DFT results

Calculations on Ru2TlP2 in I4/mmm with r2SCAN meta-GGA yield a bulk elastic modulus of 61 GPa.
Calculations on ZrRuTe in Pnma with r2SCAN meta-GGA yield a bulk elastic modulus of 164 GPa.
Calculations on Al6AsP5 in Cm with r2SCAN+rVV10 yield a bulk elastic modulus of 89 GPa.
Calculations on Re3B4 in P63/mmc with DFT (PBEsol) yield a bulk elastic modulus of 363 GPa.
With r2SCAN meta-GGA, we obtain for MoAg55Al8 in P4/mmm a bulk elastic modulus of 107 GPa.
With r2SCAN meta-GGA, we obtain for YSi in Pnma a bulk elastic modulus of 93 GPa.
With r2SCAN meta-GGA, we obtain for Sc2Co3Si5 in C2/c a bulk elastic modulus of 161 GPa.
With r2SCAN meta-GGA, we obtain for YOsB2 in Pnma a bulk elastic modulus of 215 GPa.